Computed values

hydroxylated α-Al2O3(0001), with 15.3 bridging OH per nm², band of the O-H stretch of OH bonded to two Al (the lower in wavenumber of 2 such; one mode per cell) at the reacting site before the step O-H* + Ru(EtCp)2 → O-Ru(EtCp)* + EtCpH, 1.4 nm² cell by GGA-PBEsol → d_avg of the bonds involved in the stretching mode 0.973 Å
monoclinic ZrO2 (P2_1/c), complex of Ti substituting for Zr and Mg substituting for Zr, charge -1, spin 1/2, about C1 symmetry, nucleus: O with 3 Zr at 2.03 to 2.18 Å, 2.93 Å from the atom with the most spin by DD-PBE0 on HSE06 geometries (remark: this charge is never the stable one) → ¹⁷O isotropic hyperfine coupling constant -3.39 MHz, uniaxial hyperfine constant b of the oxygen-17 nucleus (A∥ = a + 2b) -4.35 MHz, ¹⁷O NQCC -0.89 MHz, N↑ − N↓ in the atom's Voronoi cell 0.024 electrons
amorphous gallium zinc oxide with an atomic Ga:Zn ratio of 1:1, Zn atom (bonded to 4 O; 3.88 Å from the defect) at an O vacancy with one H 3.9 Å away (charge -1; as H on metal; the missing O was bonded to 3 Ga; the metals nearest to the vacant site are Ga at 1.3 Å, Ga at 1.5 Å, Zn at 1.8 Å, Zn at 3.2 Å and Zn at 3.3 Å) by r2SCAN meta-GGA (remark: such values missed their lab check; a learned potential made the glass; metals trap two of the electrons) → C_Q(⁶⁷Zn) 22.7 MHz, asymmetry parameter of the nuclear quadrupole interaction 0.50
amorphous indium gallium zinc oxide with an atomic ratio of In:Ga:Zn = 5:1:6, O atom (of a hydroxyl; neighbours Zn at 2.01 Å (which has 4 O), In at 2.21 Å (6 O), In at 2.22 Å (6 O); H at 0.984 Å; 0.98 Å from the defect) at interstitial H (charge +1; as a hydroxyl; nearest metals Zn at 2.4 Å, Ga at 2.5 Å, In at 2.7 Å, In at 2.7 Å and In at 3.0 Å) by r2SCAN meta-GGA (remark: such values missed their lab check; a learned potential made the glass; includes a lasting rearrangement of the glass) → ¹⁷O QCC (C_Q) -5.21 MHz, asymmetry parameter of the nuclear quadrupole interaction 0.11
TiO2 (I4_1/amd), anatase, shear system (001)[010], all other stress components zero by r2SCAN meta-GGA (remark: this method missed its lab check; in r2SCAN an instability sets in before the peak) → theoretical strength in shear τth (first local maximum of the Cauchy stress) 6.62 GPa, τ_ideal/G 0.130
AlH2I* → AlHI* + H* on Al/Cu-terminated θ-CuAl2(101) by rev-vdW-DF2 (remark: this method missed its lab check) → ETS − EIS, with the adsorbed reactant as initial state 0.16 eV, apparent activation energy relative to the gas-phase reactant -1.45 eV
clean Mo(110), C atom (bonded to H and 2 C, and to Mo of the surface; C-C 1.44 to 1.47 Å, C-surface Mo 2.17 Å; one of 3 alike) of intact adsorbed NiCp2, coverage = 0.89/nm2 by r²SCAN on r²SCAN+rVV10 geometries (remark: partly dissociated, with a bond stretched by over 18%; at best metastable, as a reacted form is lower) → ground-state q_Bader(C) -0.22 e, final-state Bader charge of C, including the core-hole charge -1.26 e, ΔN_Bader of the adsorbate (core-hole state minus ground state, overestimates charge transfer) 0.86, initial-state C 1s CLS range over like atoms (max − min) 0.15 eV
a-InGaZnO4 with OH coverage of 6.9 nm⁻², C atom (in C8H18N2W; bonded to 3 H and C; one of 6 alike) of the adsorbed product of the step O-H* + O-W(NtBu)2(NMe2)* → (O)2W(NtBu)2* + HNMe2 (earlier: W(NtBu)2(NMe2)2 binds at O-H and loses NMe2 as HNMe2), coverage = 0.86/nm2 by HSE06 ΔSCF on r²SCAN+rVV10 geometries (remark: not checked against measurements; one small patch, and a learned potential made the glass; the surface is metastable, as it has a lower form; the product may have lower forms) → core-level C 1s binding-energy shift (relative to C bonded to 3 H and C in gaseous W(NtBu)2(NMe2)2) -0.14 eV